compound  space group  case  theory  density of states within about 0.4 eV of the Fermi level [states/eV per atom]
La8P3NS3  R-3m  As-for-P substitution (As_P), 1 out of 6  HSE12  0.498
Y2Co4GaGe3  P-4m2  -  GAM  0.818